We ran HSE06 on r²SCAN geometries on an O atom (bonded to 1 Ga and 2 Zn; 3.56 Å from the defect) at an O vacancy (charge +2; the missing O was bonded to 2 In and 1 Zn; nearest metals In at 2.0 Å, In at 2.1 Å, Zn at 2.8 Å, Zn at 3.5 Å and Ga at 3.6 Å) in amorphous InGaZnO4 (remark: such values missed their lab check; a learned potential made the glass; includes a lasting rearrangement of the glass) and found that its ¹⁷O C_Q is -3.80 MHz.